DFT results

At the SevenNet-0 (machine-learned potential) level, Sc2Ni3 in Cmce (remark: without LO-TO splitting) shows a highest optical phonon frequency at Γ of 291 cm^-1.

At the GGA-PBEsol level, Li7Ni2 in P-31m, No. 162 (remark: without LO-TO splitting) shows a highest optical phonon frequency at Γ of 476 cm^-1.

According to GGA-PBEsol, GdSc2ZnN in P4/mmm, No. 123 (remark: without LO-TO splitting) has a highest optical phonon frequency at Γ of 451 cm^-1.

According to PET-OMat-S+D3(BJ) (machine-learned potential), YGa6As7 in R3m (remark: without LO-TO splitting) has a highest optical phonon frequency at Γ of 276 cm^-1.